Simulation summary

PBEsol ΔSCF on r2SCAN+rVV10 geometries run on bare RuAl(110), surface Ru atom (bonded to 6 Al and 4 Ru, and to I of the adsorbate; 0.1 Å above the adsorbate-free surface's top heavy atom; one of 2 alike) beside reacted HI (split into I (on Ru) and H (on Ru)), coverage 1.00 per nm² (remark: its lab check passed, but had no case like this; other products may be lower) finished: Ru 3d5/2 binding energy shift relative to the substrate peak = 0.04 eV